We ran rVV10 on hexagonal Xe (P63/mmc) and found that its CBM effective mass is 0.35 m_e.
We ran MACE-MPA-0 (machine-learned potential) on Mg2Zn3SSe4 (R3m) and found that its ΔHf is -1.0 eV/atom.
When Hf2TiPd4As4 (Pm) is calculated with PET-OMAD-S (machine-learned potential), the ΔHf is -0.8 eV/atom.
When cubic Co2Mg (Fd-3m) (spin arrangement: tetrahedral) is calculated with DFT (LDA), the DOS within ~0.2 eV of EF is 1.614 states/eV per atom, the largest atomic spin magnetic moment is 0.506 μB and the relative energy vs. the run started with all spins parallel is 66.56 meV per Co atom.
When Ti2Ni7 (Fmmm) is calculated with PET-OMat-S (machine-learned potential) (remark: without LO-TO splitting), the highest-frequency Γ mode without LO–TO splitting is 442 cm-1.
We ran r2SCAN+D3(BJ) on monoclinic Ga3In3Se4Te2 (Cm) and found that its lattice parameter a is 17.01 Å, its unit-cell edge length b is 3.997 Å, its lattice parameter c is 12.43 Å, its mass per unit volume is 5.352 g/cc, its avg. NN distance rNN is 2.548 Å and its lattice parameter β (conventional cell) is 124.3 deg.
When IrNiFe2Ag3 (Cm) is calculated with PBEsol+DMFT, the largest paramagnetic-state d-shell local moment at long times is 2.705 μB and the largest instantaneous d-shell magnetic moment is 2.853 μB.
We ran MACE-MPA-0 (machine-learned potential) on tetragonal InLi2Gd2 (P4/mbm) and found that its atomic volume is 24 Å3/atom.